First-principles data

HSE06 + SOC gives holes in BaBiAlS4 (P21/m) a Seebeck coefficient at 600 K (doping 1e+18 per cm³) of 739 μV/K, a Seebeck coefficient at 600 K (doping 1e+19 per cm³) of 541 μV/K, a Seebeck coefficient at 600 K (doping 1e+20 per cm³) of 344 μV/K and a Seebeck coefficient at 600 K (doping 1e+21 per cm³) of 154 μV/K.

r2SCAN + SOC gives hole carriers in NbO2 (niobium(IV) oxide) (P2_1/c, #14) (remark: The undoped crystal's own electrons and holes change the coefficient by 10 μV/K or more up to 10¹⁸ per cm³ at 300 K, up to 10²⁰ at 600 K and up to 10²¹ at 900 K, and the second set's often at heavier doping and lower temperature too. Those values, of which some even have their sign reversed, hang on the gap, and on giving electrons and holes the same relaxation time. r2SCAN usually makes a gap too narrow. HSE06 gives these bands a gap of 0.99 eV) a Seebeck coefficient at 600 K (doping 1e+18 per cm³) of -205 μV/K, a Seebeck coefficient at 600 K (doping 1e+19 per cm³) of -161 μV/K, a Seebeck coefficient at 600 K (doping 1e+20 per cm³) of 216 μV/K and a Seebeck coefficient at 600 K (doping 1e+21 per cm³) of 214 μV/K.

HSE06 + SOC gives hole carriers in Bi4V2O11 (Cm, #8) a Seebeck coefficient at 600 K (doping 1e+18 per cm³) of 737 μV/K, a Seebeck coefficient at 600 K (doping 1e+19 per cm³) of 539 μV/K, a Seebeck coefficient at 600 K (doping 1e+20 per cm³) of 342 μV/K and a Seebeck coefficient at 600 K (doping 1e+21 per cm³) of 154 μV/K.

HSE06 + SOC gives n-type conduction in BaY2Si3O10 (P2_1/m, #11) a Seebeck coefficient at 600 K (doping 1e+18 per cm³) of -485 μV/K, a Seebeck coefficient at 600 K (doping 1e+19 per cm³) of -290 μV/K and a Seebeck coefficient at 600 K (doping 1e+20 per cm³) of -120 μV/K.

r2SCAN + SOC predicts that n-type conduction in monoclinic zinc diarsenide (remark: The undoped crystal's own electrons and holes change the coefficient by 10 μV/K or more up to 10¹⁸ per cm³ at 600 K and up to 10¹⁹ at 900 K, and the second set's often at heavier doping and lower temperature too. Those values hang on the gap, and on giving electrons and holes the same relaxation time. r2SCAN usually makes a gap too narrow. HSE06 gives these bands a gap of 0.91 eV) has a Seebeck coefficient at 600 K (doping 1e+18 per cm³) of -386 μV/K, a Seebeck coefficient at 600 K (doping 1e+19 per cm³) of -230 μV/K, a Seebeck coefficient at 600 K (doping 1e+20 per cm³) of -144 μV/K and a Seebeck coefficient at 600 K (doping 1e+21 per cm³) of -64 μV/K.

HSE06 + SOC gives holes in YScO3 (Ibca) a Seebeck coefficient at 600 K (doping 1e+18 per cm³) of 779 μV/K, a Seebeck coefficient at 600 K (doping 1e+19 per cm³) of 581 μV/K, a Seebeck coefficient at 600 K (doping 1e+20 per cm³) of 382 μV/K and a Seebeck coefficient at 600 K (doping 1e+21 per cm³) of 188 μV/K.

r2SCAN + SOC predicts that hole carriers in Tl3AsO4 (thallous arsenate) (P6_3, #173) has a Seebeck coefficient at 600 K (doping 1e+18 per cm³) of 717 μV/K, a Seebeck coefficient at 600 K (doping 1e+19 per cm³) of 519 μV/K, a Seebeck coefficient at 600 K (doping 1e+20 per cm³) of 321 μV/K and a Seebeck coefficient at 600 K (doping 1e+21 per cm³) of 131 μV/K.

r2SCAN + SOC gives n-type conduction in Cs2PbO3 (Cmcm, #63) a Seebeck coefficient at 600 K (doping 1e+18 per cm³) of -505 μV/K, a Seebeck coefficient at 600 K (doping 1e+19 per cm³) of -310 μV/K, a Seebeck coefficient at 600 K (doping 1e+20 per cm³) of -135 μV/K and a Seebeck coefficient at 600 K (doping 1e+21 per cm³) of -43 μV/K.

r2SCAN + SOC predicts that hole carriers in In2TiO5 (indium titanate) (Cmcm, #63) has a Seebeck coefficient at 600 K (doping 1e+18 per cm³) of 746 μV/K, a Seebeck coefficient at 600 K (doping 1e+19 per cm³) of 547 μV/K, a Seebeck coefficient at 600 K (doping 1e+20 per cm³) of 350 μV/K and a Seebeck coefficient at 600 K (doping 1e+21 per cm³) of 160 μV/K.

r2SCAN + SOC predicts that n-type conduction in BaBi2O4 (C2/m, #12) has a Seebeck coefficient at 600 K (doping 1e+18 per cm³) of -603 μV/K, a Seebeck coefficient at 600 K (doping 1e+19 per cm³) of -405 μV/K, a Seebeck coefficient at 600 K (doping 1e+20 per cm³) of -212 μV/K and a Seebeck coefficient at 600 K (doping 1e+21 per cm³) of -49 μV/K.

r2SCAN + SOC gives electrons in B2 RhGa (Pm-3m) (remark: The undoped crystal's own electrons and holes change the coefficient by 10 μV/K or more up to 10²¹ per cm³ at 300 K, up to 10²¹ at 600 K and up to 10²¹ at 900 K, and the second set's often at heavier doping and lower temperature too. Those values hang on the overlap, and on giving electrons and holes the same relaxation time. HSE06 gives these bands no gap) a Seebeck coefficient at 600 K (doping 1e+18 per cm³) of -9 μV/K, a Seebeck coefficient at 600 K (doping 1e+19 per cm³) of -9 μV/K, a Seebeck coefficient at 600 K (doping 1e+20 per cm³) of -9 μV/K and a Seebeck coefficient at 600 K (doping 1e+21 per cm³) of -10 μV/K.

r2SCAN + SOC predicts that hole carriers in AgBi3O2(PO4)2 (P1, #1) has a Seebeck coefficient at 600 K (doping 1e+18 per cm³) of 745 μV/K, a Seebeck coefficient at 600 K (doping 1e+19 per cm³) of 547 μV/K, a Seebeck coefficient at 600 K (doping 1e+20 per cm³) of 349 μV/K and a Seebeck coefficient at 600 K (doping 1e+21 per cm³) of 152 μV/K.